DFT results

formula & system & method & remark & result \\
\hline
amorphous multicomponent oxide with In, Ga and Zn cations in a mole ratio of 2:1:2 & O atom (bonded to 1 In, 1 Ga and 2 Zn; 2.15 Å from the defect) at an O vacancy (charge +2; the missing O was bonded to 1 In, 1 Ga and 1 Zn; nearest metals Ga at 1.9 Å, Zn at 2.0 Å, In at 2.6 Å, Ga at 3.3 Å and Ga at 3.3 Å) & r2SCAN & such values missed their lab check; a learned potential made the glass; includes a lasting rearrangement of the glass & ¹⁷O C_Q 3.05 MHz; electric-field-gradient (EFG) asymmetry η 0.75 \\
amorphous In-Zn oxide (In:Zn = 1:5) & O atom (bonded to 1 In and 2 Zn; 3.22 Å from the defect) at an O vacancy (charge 0; the missing O was bonded to 1 In and 3 Zn; nearest metals Zn at 1.3 Å, Zn at 1.5 Å, Zn at 2.1 Å, In at 2.6 Å and In at 3.4 Å) & LAK on r²SCAN geometries & such values missed their lab check; a learned potential made the glass; includes a lasting rearrangement of the glass; the sign means little, as η is near 1 & ¹⁷O C_Q -2.82 MHz \\